Calculated properties

Crystal & Space group & System & Functional & Remark & Surface energy [J/m²] \\
\hline
WTi3C4 & I4/mmm & (100) surface, 10.7 Å film & HSE12s & doubtful: it includes the strain energy of another functional's geometry & 1.74 \\